{"compound": "MgRuO4", "space_group": "P21/c", "system": "double counting: following, bands: r2scan, kelvin: 600", "method": "r²SCAN+DMFT at 600 K, paramagnetic, with an assumed rate for phonons", "dc resistivity ρ at T = 600 K (DMFT) [micro-ohm cm]": 383, "thermoelectric power calculated within DMFT at 600 K [uV/K]": -9.7}
{"compound": "xifengite (Fe₅Si₃)", "method": "r²SCAN+DMFT at 600 K with a fixed double counting, paramagnetic, with an assumed rate for phonons", "dc resistivity ρ at T = 600 K (DMFT) [micro-ohm cm]": 189}
{"compound": "tetragonal CrTi₄N₅", "space_group": "I4/mmm, tetragonal", "method": "r²SCAN+DMFT at 600 K, paramagnetic, with an assumed rate for phonons", "remark": "with mostly assumed scattering", "dc resistivity ρ at T = 600 K (DMFT) [micro-ohm cm]": 41, "thermoelectric power calculated within DMFT at 600 K [uV/K]": -1.4}
{"compound": "HoMg2Co9", "space_group": "R-3m", "method": "r²SCAN+DMFT at 600 K with a fixed double counting, paramagnetic, with an assumed rate for phonons", "dc resistivity ρ at T = 600 K (DMFT) [micro-ohm cm]": 74}